First-principles data

SiO$_{2}$ (amorphous, 4.1 surface OH per nm²), surface O atom (bonded to Si, and to Si of the adsorbate; 0.3 Å below the adsorbate-free surface's top heavy atom; one of 2 alike) beside the adsorbed product of the step O-H* + O-Si(nPr)(OMe)2* → (O)2Si(nPr)(OMe)* + MeOH (earlier: Si(nPr)(OMe)3 binds at O-H and loses OMe as MeOH), coverage 0.69 × 10¹⁴ cm⁻² / r2SCAN+rVV10 (remark: one small patch, and a learned potential made the glass; the surface is metastable, as it has a lower form; the product may have lower forms) / d(O–Si): 1.62 Å / O–Si(ads) bond length: 1.63 Å